Ba1 Pt3 [C2/m], hafnium substitutional on barium (20-fold site), 1 out of 9 | PBEsol | substitution energy 1.1 eV